Calculations on a rearranged form of fluorinated α-Al2O3(1-102), with terminal F and bridging F, after replacing 3.3 O per nm² by 2 F each (1.22 nm² cell) with rev-vdW-DF2//r²SCAN+rVV10 (remark: a rebuilt layer, which a real surface needn't reach) yield a change in vacuum level on surface modification, aligned to the potential in the slab interior of 0.46 eV.